Simulation summary

When ScVCoB6 (P2/m) is calculated with r²SCAN, the rigidity modulus is 210 GPa and the Young's modulus of elasticity is 494 GPa.
When cubic Ac4Ge3 (No. 220) is calculated with r²SCAN, the rigidity modulus is 25 GPa and the Young's modulus of elasticity is 64 GPa.
When CrMoSe4 (Pm) is calculated with r²SCAN+rVV10, the rigidity modulus is 28 GPa and the Young's modulus of elasticity is 68 GPa.
When double perovskite YBa2SbO6 is calculated with r²SCAN, the rigidity modulus is 86 GPa and the Young's modulus of elasticity is 216 GPa.